{"formula": "SnSi3", "sg": "#160", "case": "As substitutional on Sn (As_Sn), 25% As doping", "xc": "r2SCAN", "unit-cell parameter a [angstrom]": 3.984, "c-axis lattice parameter [angstrom]": 19.91, "⟨d_NN⟩ (dopant site, 4-fold coordination) [angstrom]": 2.479, "ΔV_atom/V_atom [%]": -2.877}
{"formula": "2H-CdI2", "case": "two-dimensional structure, 2-layer stack", "xc": "PBE+D3(BJ)", "reciprocal of the direction-averaged inverse hole effective mass [m₀]": 0.593}
{"formula": "(11-20) PdAu surface", "sg": "#187", "case": "film 5.6 angstroms in thickness", "xc": "PBE", "remark": "doubtful", "N(E) within ~0.2 eV of E_F [states/eV per atom]": 0.943}
{"formula": "Y2ScAlN4", "sg": "#8", "xc": "PBE", "speed of sound (shear waves, polycrystal) [km/s]": 3.340, "θ_D from the mean sound velocity [K]": 449.1}
{"formula": "(001) FeS surface", "sg": "#62", "case": "film 5.6 angstroms in thickness", "xc": "WC", "remark": "doubtful", "surface energy γ [J m⁻²]": 0.65}
{"formula": "InGaSe2", "sg": "#156", "case": "two-dimensional structure, 1L", "xc": "vdW-DF-C09", "calculated minimum direct band gap [eV]": 1.734}
{"formula": "Cd2Hg3Se2Te3", "sg": "Cm", "case": "(010) surface, 4.6 Å film", "xc": "r2SCAN", "surface energy γ [J m⁻²]": 0.17}
{"formula": "Cd6ZnHg3Se2Te8", "sg": "#5", "xc": "r2SCAN", "formation energy from the elements [eV/atom]": -0.48}
{"formula": "Mg2Zn2SnSiO8", "sg": "#44", "xc": "PBEsol", "electron effective mass [m₀]": 0.28}
{"formula": "(100) TaW5 surface", "sg": "#10", "case": "film 10.9 angstroms in thickness", "xc": "EAM (force field)", "surface energy γ [J m⁻²]": 3.18}
{"formula": "TaNb", "sg": "#65", "xc": "AM05", "N(E) within ~0.2 eV of E_F [states/eV per atom]": 1.365, "mean magnitude of the group velocity on the Fermi surface [10⁵ m/s]": 5.500}
{"formula": "ScInO3", "sg": "R-3", "xc": "SevenNet-l3i5+D3(BJ) (machine-learned potential)", "volume [Å³ per atom]": 12.4}
{"formula": "(010) FeCoNi surface", "sg": "#44", "case": "film 3.5 angstroms in thickness", "xc": "LDA", "N(E) within ~0.2 eV of E_F [states/eV per atom]": 1.617, "degree of spin polarisation around E_F [%]": -59.26, "max. atomic spin moment m_s [μ_B]": 2.577}
{"formula": "In3Sn", "sg": "#65", "case": "Zn substitutional on In (Zn_In) (next to 10 In and 2 Sn), on 1 of 24 sublattice sites", "xc": "r2SCAN", "remark": "doubtful: it includes the strain energy of another functional's geometry", "ΔE_sub [eV]": 0.37}
{"formula": "(110) Cs2PdPt2Se4 surface", "sg": "#69", "case": "film 8.6 angstroms in thickness", "xc": "PET-OMat-S (machine-learned potential)", "surface energy γ [J m⁻²]": 0.64}
{"formula": "Al2BAs3", "sg": "#156", "case": "neutral missing Al atom (v_Al) (site 1 of 2), 24 atoms/cell", "xc": "HSE06", "remark": "doubtful", "total spin magnetic moment of the cell [μ_B]": 0.500, "max. atomic spin moment m_s [μ_B]": 0.084}